Computed values

compound & case & functional & remark & initial-state chemical shift of the O 1s binding energy from its mean in the defect-free film [eV] & defect-induced initial-state shift in the O 1s binding energy of the same atom [eV] \\
\hline
a-InGaZnO$_{4}$ (cooling rate 270 K/ps) & O atom (bonded to 2 In, 1 Ga and 1 Zn; 2.52 Å from the defect) at interstitial H (charge -1; as H on metal; nearest metals Zn at 1.6 Å, In at 1.8 Å, Ga at 2.5 Å, Zn at 3.0 Å and In at 3.2 Å) & DFT (r2SCAN) & not checked against measurements; a learned potential made the glass; usually not the lowest form at this charge; without the cell's charged background, about 0.2 eV higher per unit of positive charge; with the core hole its sign may differ & -0.27 & -0.03 \\